Calculated properties

compound; space group; system; method; remark; CBM effective mass [m_e]
CH7P7O4; Pc, #7; -; rVV10; -; 2.64
InAl5P2As4; P3m1, #156; under 1 GPa pressure; PBEsol; -; 0.34
BeMg3S4 (beryllium magnesium sulfide); I-42m, #121; -; r2SCAN; -; 0.43
Cs2InSb; P21/m; +1% uniaxial strain along [010]; revTPSS; doubtful; 1.01
ZnGa2SnN4 (zinc gallium tin nitride); Pm, #6; -; PBEsol; doubtful: the gap is so narrow that the bands may be inverted; 0.07
PbGeSO6; P312; -; PBEsol; -; 0.38
SrSiO3; Pm-3m; -1.5% biaxial strain in the (001) plane, other dimensions held; TASK; -; 0.38
Cs3NaSe4 (cesium sodium selenide); Immm, #71; -; rMGGAC; -; 0.43